crystal	space group	method	result
AuAgRh4La4	C2/m, #12	HSE06	cell volume per atom 23.5 A^3/atom
Cu2BeSiSe4	I-42m, #121	optPBE-vdW	ΔHf -0.39 eV atom⁻¹